Simulation summary

Mg6 S1 Te5 (C2/m) by HSE06 → formation energy from the elements -1.03 eV/atom